1. rock-salt BaTe (Fm-3m), +2% biaxial strain in the (001) plane, other dimensions held: DFT (r2SCAN) hole mass (harmonic mean over directions) 0.447 m_e, energy relative to the unstrained cell 8.094 meV/atom, mean in-plane stress, positive in tension 1.441 GPa